Q: What does r²SCAN + Boltzmann transport give for delafossite platinum cobalt oxide (remark: this method missed its lab check)?
A: The phonon-limited electrical resistivity along a at 373 K is 3.05 μΩ cm, the electron-phonon resistivity at 373 K along [001] is 6670 μΩ cm and the direction-averaged phonon-limited resistivity at 373 K is 4.58 μΩ cm.

Task: estimate the PBEsol + Boltzmann transport result for CaAu₂ (space group Imma) (remark: the same calculation in r2SCAN missed its lab check).
Answer: phonon-limited electrical resistivity along a at 373 K 10.6 μΩ cm, phonon-limited electrical resistivity along b at 373 K 19.0 μΩ cm, electron-phonon resistivity at 373 K along [001] 14.1 μΩ cm and direction-averaged phonon-limited resistivity at 373 K 13.8 μΩ cm

Q: What does r²SCAN + spin-orbit coupling + Boltzmann transport give for MoPt2-type WPt₂ (remark: the same calculation in r2SCAN missed its lab check)?
A: The phonon-limited electrical resistivity along a at 373 K is 13.1 μΩ cm, the phonon-limited electrical resistivity along b at 373 K is 28.5 μΩ cm, the electron-phonon resistivity at 373 K along [001] is 65.2 μΩ cm and the direction-averaged phonon-limited resistivity at 373 K is 23.6 μΩ cm.

Q: What does RPBE + Boltzmann transport give for C14 YOs2 (space group P63/mmc) (remark: the same calculation in r2SCAN missed its lab check; the phonons aren't converged; the lattice has imaginary phonons at 295 K in one or more functionals; the mean free path is too short for Boltzmann transport to be reliable)?
A: The phonon-limited electrical resistivity along a at 373 K is 139 μΩ cm, the electron-phonon resistivity at 373 K along [001] is 74.6 μΩ cm and the direction-averaged phonon-limited resistivity at 373 K is 108 μΩ cm.